Calculated properties

r²SCAN+rVV10 run on SnOHBr in P-421c, no. 114, non-spin-polarized finished: mass per unit volume = 4.66 g/cc, energy of cohesion = 3.61 eV atom⁻¹